Calculated properties

LDA run on rhombohedral ordered Sn₀.₁Si₀.₄Ge₀.₅ (#160) finished: DOS within ~0.2 eV of E_F = 0.053 states/eV per atom
HISS run on Mg3GaO (Pm-3m) finished: DOS within ~0.2 eV of E_F = 0.230 states/eV per atom
optB88-vdW run on PbSiCSn (P3m1) finished: DOS within ~0.2 eV of E_F = 0.327 states/eV per atom, mean carrier speed at the Fermi energy = 7.458 10⁵ m/s
LDA run on orthorhombic CaZnGa₂Si (#44) finished: DOS within ~0.2 eV of E_F = 0.226 states/eV per atom